Calculations on CH2CH2I adsorbed on Ir(111) precovered with 1.9 hfac per nm² (1.61 nm² cell, hfac: hexafluoroacetylacetonate) with optB88-vdW//rev-vdW-DF2 (remark: the same calculation in rev-vdW-DF2 missed its lab check on clean surfaces) yield a formation energy (gas-phase references: CH4, HI, H2) of 0.41 eV.